Calculated properties

compound; functional; remark; structural energy difference relative to the P21/c form [meV atom⁻¹]
cubic HfO2; LDA; doubtful: it includes the strain energy of another functional's geometry; 59.40